Simulation summary

* corundum (Al2O3), vacant O site, charge +1, spin 1/2, about C2 symmetry, nucleus: O with 4 Al at 1.84 to 1.98 Å, 1.84 Å from the atom with the most spin, mean of 2 alike: r2SCAN on HSE06 geometries (remark: in a test radical the isotropic part was over 25% off the all-electron value) isotropic part of the ¹⁷O hyperfine tensor -11.8 MHz, ¹⁷O anisotropic HFCC A_aniso (A∥ = A_iso + 2A_aniso) -2.93 MHz
* phosphorus at the coincidence-lattice interface of rhodium (111) with the nitrogen-terminated (111) face of TiN, area per solute 1.00 nm², supercell with 16:13 surface cells, rotation angle 13.9°, in-plane strains in TiN of -0.4% and -0.4%: r²SCAN (remark: not checked against measurements; an idealized interface, with no sites tried inside the TiN; the host has moments that may be an artifact) solute segregation energy to the free TiN fracture surface relative to a substitutional site in bulk Rh (negative if bound) -1.32 eV
* C2H6_ad → 2 CH3_ad on Rh(111): harmonic transition-state theory on rev-vdW-DF2 (remark: this method missed its lab check on barriers) log10(k1/s⁻¹), forward step, T = 200 °C -7.9, log10(k1/s⁻¹), forward step, T = 300 °C -4.6, log10(k1/s⁻¹), forward step, T = 400 °C -2.2, log10 of the reverse rate constant in s⁻¹ at 300 °C, per site at unit coverages -2.5, log10 of the probability of reaction per surface impingement from the gas at 300 °C -16.2
* monoclinic Ga2O3, substitutional Na impurity at the Ga site, charge -1, spin 1/2, on the Ga site with 6 O at a mean 2.00 Å, about C1 symmetry, nucleus: Ga with 6 O at 1.94 to 2.05 Å, 2.05 Å from the atom with the most spin: PBEsol on HSE06 geometries (remark: the isotropic part lacks core polarization) A_iso(⁶⁹Ga) -42.4 MHz, dipolar hyperfine coupling T(⁶⁹Ga) (A∥ = A_iso + 2T) -0.30 MHz
* Er-doped polar orthorhombic ZrO2 (Pca2₁) with Er on 18.8% of cation sites and charge-compensating vacancies on 4.69% of O sites, unstressed, disorder represented by a single Zr26Er6O61 quasirandom cell: r2SCAN+rVV10 (remark: the polar phase is strongly distorted; a more distorted form of the stress-free polar phase is lower) mean Z* of Er 3.90 e, mean Z* of Zr 5.29 e, mean Z* of O -2.64 e
* nitrided SiO2 on Si0.75Ge0.25(110) strained to Si, Si atom (bonded to 2 O at 1.60 to 1.61 Å and 2 N at 1.69 to 1.73 Å; 0.8 Å into the amorphous SiO2 from the interface) in a stack: r2SCAN ΔSCF on HSE06 geometries (remark: atoms' shifts narrowly missed their lab check; one small model of the interface; the frozen core made Si's shifts 12% too large in test molecules; includes this model's interface dipole) Si 2p core-level shift with respect to the mean binding energy in the Si0.75Ge0.25 interior 2.55 eV
* SiHCl3 on am-InGaZnO4 with a surface OH concentration of 6.9×10¹⁴ cm⁻², non-dissociative adsorption, θ = 0.86 nm⁻²: r2SCAN+rVV10 (remark: one small patch, and a learned potential made the glass; the surface is metastable, as it has a lower form; at best metastable, as a reacted form is lower in r2SCAN+rVV10; a bond of the surface opens) total Bader charge summed over the adsorbate atoms, net of nuclear charge 0.09 e, E_vac(after adsorption) − E_vac(before adsorption) 0.60 eV
* Ge in place of one W atom 2.2 Å below the W(110) surface: rev-vdW-DF2 perpendicular height of germanium measured from the outermost atoms of the clean surface -2.18 Å, off-centre displacement of the germanium atom 0.01 Å, shortest Ge–W distance 2.72 Å, net charge on germanium (Bader partitioning) -0.28 e, Δr_max (host atoms) 0.06 Å
* electron-induced heterolysis of gas-phase In(AsH3) into the In anion and the AsH3 cation: ωB97M-V//ωB97X-D3(BJ) (remark: not checked against measurements; an atom's spin-orbit lowering may be too small) reaction threshold energy from thermochemistry at 0 K 9.44 eV
* C2 Si1 Ti3 [P6_3/mmc], vacancy-mediated Al diffusion, substitutional on the Si site, paired with V_Si: r²SCAN (remark: not checked against measurements) solute–vacancy binding energy (positive = attractive) -0.02 eV
* gas-phase dissociative electron attachment e⁻ + GeH2MeCl → GeHMeCl + H⁻: CCSD(T)//ωB97X-D3(BJ) (remark: not checked against measurements) reaction threshold energy from thermochemistry at 0 K 2.85 eV
* the gas-phase dissociation InMe2(CH2SiMe3)⁺ → InMe(CH2SiMe3)⁺ + CH3: ωB97M-V//ωB97X-D3(BJ) (remark: not checked against measurements) dissociation energy at 0 K 0.64 eV
* gas-phase reaction Ti(SiH3)(OMe)3 → Ti(SiH3)(OMe)2 + OMe: a collision-limit estimate on CCSD(T)//PBE0-D3(BJ) (remark: not checked against measurements) log10(k∞,max/s⁻¹) at 200 °C -28.9, log10(k∞,max/s⁻¹) at 300 °C -20.4, log10(k∞,max/s⁻¹) at 400 °C -14.3
* tetragonal (P42/nmc) phase of ZrO2 doped with Co on 6.25% of cation sites, with 3.12% of the O sites vacant for charge compensation, unstressed, disorder represented by a single Zr30Co2O62 quasirandom cell: GGA-PBEsol (remark: the same calculation in r2SCAN+rVV10 missed its lab check) energy referenced to the polar Pca21 structure -14.7 meV per formula unit
* clean Ru(0001), Cl atom (bonded to 3 Ru of the surface) of the adsorbed product of the step MoOCl4 → MoOCl3* + Cl*, surface coverage 0.99 nm⁻²: PBEsol ΔSCF on r2SCAN+rVV10 geometries (remark: not checked against measurements; the product may have lower forms) Cl 2p3/2 core-level shift (CLS) from Cl bound to Mo in gas-phase MoOCl4 after conversion to the vacuum scale by adding the adsorbate-free surface's work function -1.69 eV
* Si(100)-(2×1), with one H on each dimer atom, etch step (*Si)2(*SiH)GeF + HF(g) → (*Si)2GeF2 + *SiH2 (HF breaking the Ge-Si dimer bond; Ge in place of the reacting Si atom), 1.18 nm² cell: r2SCAN+rVV10 ZPE correction to the activation energy from the adsorbed state -0.11 eV, zero-point correction to the apparent activation barrier, measured from the separated reactants -0.03 eV, ΔZPE_ads (before reaction) 0.08 eV, zero-point energy correction to the reaction energy, from separated reactants to product 0.02 eV